Relaxed structures from a DFT study of Li on Ga's site in Ga2O3 (C2/m); on the Ga site with 4 O at a mean 1.84 Å

They can include metastable forms, forms that only their symmetry keeps from distorting, and reference structures, such as a clean host or a free molecule. Many lattices were held, and may come from another functional. Learned potentials proposed many of the starting structures, and made any amorphous part.

A supercell with the defect (67 Ga, 1 Li and 102 O atoms, charge +1, net moment 1 μB), relaxed in HSE06:
170
Lattice="-3.3507 -4.5598 -11.2842 -1.3888 -12.1593 5.641 -10.8679 6.0797 -5.6454" pbc="T T T"
Ga -13.533 1.519 -15.26
Ga -13.531 -1.523 -15.249
O -13.048 -4.561 -13.488
O -13.053 -1.518 -13.485
O -13.065 1.519 -13.495
Ga -10.178 -0.005 -12.951
Ga -10.182 -3.043 -12.941
O -9.193 -4.563 -12.656
O -9.19 -1.524 -12.665
Ga -13.403 -6.062 -12.329
Ga -13.393 -3.038 -12.328
Ga -13.398 0 -12.323
O -5.381 -4.558 -11.664
O -11.521 -6.093 -11.635
O -11.518 -3.042 -11.637
O -11.514 0.004 -11.647
O -13.566 -7.594 -10.899
O -7.431 -6.078 -10.94
O -13.558 -4.572 -10.91
O -7.441 -3.047 -10.925
O -13.563 -1.522 -10.915
Ga -11.667 -10.634 -10.236
Ga -11.671 -7.584 -10.219
Ga -5.55 -6.084 -10.243
Ga -11.679 -4.558 -10.228
Ga -5.557 -3.04 -10.247
Ga -11.679 -1.521 -10.23
Ga -11.675 1.518 -10.244
O -3.63 -6.083 -9.954
O -9.775 -7.606 -9.915
O -9.778 -4.56 -9.912
O -9.769 -1.528 -9.915
O -9.758 1.522 -9.913
Ga -8.784 -6.081 -9.661
Ga -8.772 -9.116 -9.621
Ga -8.781 -3.047 -9.622
Ga -8.781 -0.01 -9.632
O -12.023 -12.154 -9.09
O -12.001 -9.106 -9.073
O -5.876 -7.602 -9.085
O -5.875 -4.563 -9.092
O -12.005 -3.049 -9.06
O -5.898 -1.523 -9.09
O -12.013 0.005 -9.08
O -11.996 3.057 -9.093
O -11.975 -6.076 -9.034
O -8.324 -12.158 -7.852
O -8.356 -6.083 -7.896
O -8.326 -0.014 -7.853
O -8.364 -9.095 -7.837
O -8.367 -3.072 -7.836
Ga -5.431 -10.645 -7.302
Ga -11.575 -9.132 -7.292
Ga -5.409 -7.612 -7.31
Ga -5.42 -4.562 -7.314
Ga -11.576 -3.028 -7.285
Ga -5.454 -1.521 -7.311
Ga -11.563 0.005 -7.304
Ga -11.556 3.044 -7.315
Ga -11.579 -6.079 -7.25
O -10.54 4.579 -7.106
O -4.441 -12.167 -7.01
O -10.581 -10.644 -7.014
O -4.424 -9.136 -7.02
O -4.432 -6.083 -7.03
O -4.445 -3.031 -7.036
O -10.582 -1.517 -7.002
O -10.574 1.526 -7.016
O -10.63 -7.608 -6.815
O -10.63 -4.553 -6.806
Ga -8.667 -13.678 -6.695
Ga -8.663 -10.633 -6.696
Ga -8.628 -7.562 -6.664
Ga -8.631 -4.605 -6.663
Ga -2.554 -3.047 -6.696
Ga -8.668 -1.538 -6.692
Ga -8.668 1.496 -6.696
O -6.771 -13.691 -6.017
O -6.774 -10.651 -6.012
O -12.934 -9.122 -6.014
O -6.731 -7.647 -6.014
O -12.96 -6.079 -6.006
O -6.737 -4.52 -6.013
O -6.785 -1.516 -6.009
O -6.793 1.535 -6.008
O -8.729 -6.084 -5.383
O -8.828 -12.168 -5.289
O -8.809 -9.131 -5.281
O -2.704 -4.561 -5.276
O -8.813 -3.034 -5.274
O -2.741 -1.518 -5.286
O -8.835 0.002 -5.283
O -8.835 3.043 -5.269
Ga -6.949 -12.155 -4.602
Ga -6.925 -9.115 -4.607
Ga -13.152 -7.6 -4.638
Ga -6.971 -6.08 -4.604
Ga -6.934 -3.05 -4.602
Ga -6.961 -0.008 -4.595
Ga -6.945 3.03 -4.582
O -11.155 -7.62 -4.399
O -11.158 -4.542 -4.399
O -5.024 -15.198 -4.313
O -5.038 -12.155 -4.272
O -5.025 -9.119 -4.265
O -5.048 -6.079 -4.274
O -5.036 -3.045 -4.262
O -11.15 -1.526 -4.262
O -5.056 0.002 -4.272
O -11.157 1.518 -4.272
Li -10.046 -6.08 -4.135
Ga -4.064 -13.675 -3.97
Ga -4.045 -10.638 -3.98
Ga -10.112 -9.147 -3.983
Ga -4.05 -7.591 -3.985
Ga -4.05 -4.567 -3.983
Ga -10.116 -3.017 -3.975
Ga -4.073 -1.517 -3.978
Ga -10.171 0.001 -3.978
O -7.295 -10.633 -3.445
O -7.299 -7.598 -3.433
O -7.301 -4.563 -3.426
O -7.295 -1.529 -3.435
O -7.292 1.516 -3.434
O -3.593 -13.678 -2.206
O -3.595 -10.636 -2.204
O -9.735 -9.112 -2.203
O -3.589 -7.591 -2.21
O -9.813 -6.079 -2.222
O -3.58 -4.556 -2.209
O -9.73 -3.05 -2.195
O -3.576 -1.512 -2.217
O -3.588 1.52 -2.214
Ga -6.845 -10.633 -1.671
Ga -6.811 -7.595 -1.671
Ga -6.805 -4.552 -1.665
Ga -6.832 -1.521 -1.663
O -11.93 -4.572 -1.46
O -5.862 -12.156 -1.383
O -5.848 -9.12 -1.372
O -5.83 -6.075 -1.366
O -5.831 -3.032 -1.366
Ga -3.966 -12.156 -1.069
Ga -3.944 -9.105 -1.061
Ga -3.914 -3.035 -1.057
Ga -3.929 0.002 -1.054
Ga -10.065 -7.652 -0.969
Ga -3.919 -6.074 -1.046
Ga -10.065 -4.508 -0.962
O -2.068 -9.116 -0.364
O -8.181 -7.568 -0.391
O -2.034 -6.08 -0.359
O -8.177 -4.581 -0.383
O -2.024 -3.03 -0.375
O -4.133 -10.637 0.357
O -4.09 -7.598 0.363
O -10.227 -6.071 0.364
O -4.08 -4.552 0.364
Ga -2.288 -10.636 1.008
Ga -2.2 -7.599 1.046
Ga -2.199 -4.564 1.047
O -6.434 -9.107 1.364
O -6.414 -6.074 1.368
Ga -5.468 -10.636 1.663
Ga -5.43 -7.595 1.659
O -2.509 -12.158 2.178
O -2.522 -9.136 2.197
O -2.541 -6.085 2.208
Ga -2.1 -12.156 3.962
Ga -2.082 -9.12 3.976
